Simulation summary

crystal & case & method & mean bond length from Ti to the ligand's O [Å] & mean bond length from Ti to oxo [Å] & mean bond length from Ti to water [Å] & number of hydrogen bonds donated to the outer waters & number of hydrogen bonds accepted from the outer waters \\
\hline
[TiO(H3SiO4)2(H2O)2] in water & square pyramidal, singlet, ligand bound by 2 O, protonated at O ×6; ligand, in any protonation state: silicate & B3LYP-D4/C-PCM with 12 explicit outer waters & 1.878 & 1.687 & 2.107 & 8 & 7 \\